Simulation summary

When valence-band holes in SrTa2O6 (strontium tantalum oxide) (C2/m) is calculated with HSE06 + spin-orbit coupling, the maximum power factor divided by relaxation time at room temperature is 23 ×10¹⁰ W/(m K² s), the maximum power factor divided by relaxation time at 600 K is 37 ×10¹⁰ W/(m K² s) and the maximum power factor divided by relaxation time at 900 K is 39 ×10¹⁰ W/(m K² s).
We ran r²SCAN + spin-orbit coupling on n-type carriers in GaNb3O9 (gallium niobium oxide) (Pmc21) and found that its maximum power factor divided by relaxation time at room temperature is 12 ×10¹⁰ W/(m K² s), its maximum power factor divided by relaxation time at 600 K is 25 ×10¹⁰ W/(m K² s) and its maximum power factor divided by relaxation time at 900 K is 32 ×10¹⁰ W/(m K² s).
When valence-band holes in CdSnAsP (I212121) is calculated with r²SCAN + spin-orbit coupling (remark: The undoped crystal's own electrons and holes change the coefficient by 10 μV/K or more up to 10¹⁸ per cm³ at 600 K and up to 10¹⁹ at 900 K, and the second set's often at heavier doping and lower temperature too. Those values, of which some even have their sign reversed, hang on the gap, and on giving electrons and holes the same relaxation time. r2SCAN usually makes a gap too narrow. HSE06 gives these bands a gap of 0.75 eV), the maximum PF/τ at room temperature with a Seebeck coefficient of at least 100 μV/K in magnitude is 8.0 ×10¹⁰ W/(m K² s) and the maximum PF/τ at 600 K with a Seebeck coefficient of at least 100 μV/K in magnitude is 34 ×10¹⁰ W/(m K² s).
We ran HSE06 + spin-orbit coupling on valence-band holes in ZrGeTe4 (Cmc21) and found that its maximum PF/τ at room temperature with a Seebeck coefficient of at least 100 μV/K in magnitude is 2.4 ×10¹⁰ W/(m K² s) and its maximum PF/τ at 600 K with a Seebeck coefficient of at least 100 μV/K in magnitude is 13 ×10¹⁰ W/(m K² s).
We ran HSE06 + spin-orbit coupling on valence-band holes in La3Y13O24 (lanthanum yttrium oxide) (C2) and found that its maximum power factor divided by relaxation time at room temperature is 6.2 ×10¹⁰ W/(m K² s), its maximum power factor divided by relaxation time at 600 K is 7.2 ×10¹⁰ W/(m K² s) and its maximum power factor divided by relaxation time at 900 K is 8.1 ×10¹⁰ W/(m K² s).
When holes in Ca2Zr7O16 (R-3) is calculated with HSE06 + spin-orbit coupling, the maximum power factor divided by relaxation time at room temperature is 6.8 ×10¹⁰ W/(m K² s), the maximum power factor divided by relaxation time at 600 K is 12 ×10¹⁰ W/(m K² s) and the maximum power factor divided by relaxation time at 900 K is 15 ×10¹⁰ W/(m K² s).
When valence-band holes in Ge3Te2Se (C2/m) is calculated with r²SCAN + spin-orbit coupling (remark: The undoped crystal's own electrons and holes change the coefficient by 10 μV/K or more up to 10¹⁸ per cm³ at 300 K, up to 10¹⁹ at 600 K and up to 10²⁰ at 900 K, and the second set's often at heavier doping and lower temperature too. Those values hang on the gap, and on giving electrons and holes the same relaxation time. r2SCAN usually makes a gap too narrow. HSE06 gives these bands a gap of 0.31 eV), the maximum PF/τ at room temperature with a Seebeck coefficient of at least 100 μV/K in magnitude is 4.2 ×10¹⁰ W/(m K² s).
We ran HSE06 + spin-orbit coupling on electrons in IrAsS4 (C2/m) and found that its maximum power factor divided by relaxation time at room temperature is 5.0 ×10¹⁰ W/(m K² s), its maximum power factor divided by relaxation time at 600 K is 16 ×10¹⁰ W/(m K² s) and its maximum power factor divided by relaxation time at 900 K is 27 ×10¹⁰ W/(m K² s).